DFT results

Al at the [1-10]-tilt Σ3 (111) symmetric grain boundary in bcc W, substitutional solute on the W site, 1.44 atoms nm⁻² by r2SCAN => shortest Al–W interatomic distance 2.48 Å, net Bader charge of the Al solute atom 1.55 e, expansion normal to the boundary relative to the clean boundary -0.04 Å